compound, symmetry, case, theory, calculated VBM–CBM gap [eV], lab value
CuPt2Se4, P2/m, start: HSE06, GW (G₀W₀@HSE06), 0.3, -
La2Be2O5, C2/c, -, an optimally tuned hybrid with spin-orbit coupling, 6.4, -
Be15CrS16, R3m, -, DFT-HSE06, 1.9, -
GdHO, Pnma, -, DFT-HSE06, 3.9, -
Cu2SiSe3, Cc, -, DFT-HSE06, 1.4, -
Sc2Zr5O13, R3, -, DFT-HSE06, 5.6, -
BiBO3, P21/c, start: r²SCAN, GW (G₀W₀@r2SCAN), 5.0, -
SnS2, I-42d, -, DFT-HSE06, 2.8, "SnS2 (CdI2 type, P-3m1): band gap 2.21 eV (single crystal, 300 K, indirect, allowed transitions, optical absorption)"
Li2BeGeO4, I-4, -, evGW0, 8.3, -
PtIn, P6/mmm, no spin, DFT-r2SCAN, 0.0, -
K2Zn2Mo3O12, P21/c, -, r2SCAN+U, 3.9, -
Rb2K2OCl2, I4/mmm, -, r2SCAN+rVV10, 1.2, -